Crystal, Space group, Functional, Result, measured
Li2Ca5(CO3)6·2H2O, "Pc, no. 7", HSE06+D3, calculated smallest valence-to-conduction band separation at the same k-point 6.68 eV; mass density 2.50 g/cm3; energy above the convex hull of competing phases 31 meV atom⁻¹, -
CsNb3O6, "P6_3/mcm, no. 193", r2SCAN, calculated smallest valence-to-conduction band separation at the same k-point 0.35 eV; calculated electronic band gap E_g with SOC included 0.30 eV, -
InNHF, "P-3m1, no. 164", HSE06+D3, calculated smallest valence-to-conduction band separation at the same k-point 2.83 eV; calculated electronic band gap E_g with SOC included 2.82 eV; mass density 5.34 g/cm3; energy above the convex hull of competing phases 101 meV atom⁻¹, -
Ag5CuB10O18, P21, HSE06, calculated smallest valence-to-conduction band separation at the same k-point 3.13 eV, -
La3YTi2O10, "Pm, no. 6", HSE06, calculated smallest valence-to-conduction band separation at the same k-point 5.22 eV, -
Ca3Cd7(OH)10Cl10, "P2_1/m, no. 11", HSE06+D3, calculated smallest valence-to-conduction band separation at the same k-point 4.83 eV; calculated electronic band gap E_g with SOC included 4.83 eV; mass density 3.81 g/cm3; energy above the convex hull of competing phases 11 meV atom⁻¹, -
pyrite-type PtO2, -, B3LYP, calculated smallest valence-to-conduction band separation at the same k-point 1.80 eV; mass density 12.42 g/cm3; energy above the convex hull of competing phases 77 meV atom⁻¹, PtO2 (P-3m1): density 10.2 g/cm³
Li2FeCrO4, Imma, r²SCAN+U, calculated smallest valence-to-conduction band separation at the same k-point 1.49 eV, -